DFT results

Zr$_{2}$MoN$_{3}$ [No. 71], under 12 GPa pressure by DFT (PBE) -> V/N 11 A^3/atom
Pt$_{3}$PdGeSi$_{3}$ [No. 6], -1.5% (010) biaxial strain by PET-OMAD-S (machine-learned potential) -> total energy per atom referenced to zero strain 3.853 meV/atom, mean biaxial stress (tension positive) -2.715 GPa